Simulation summary

TaNbMoWAs₈ (space group Cm, no. 8) was studied in r²SCAN, where its mean distance from W to its 11 nearest neighbours equals 2.820 Å and its mean distance from Mo to its 11 nearest neighbours equals 2.826 Å.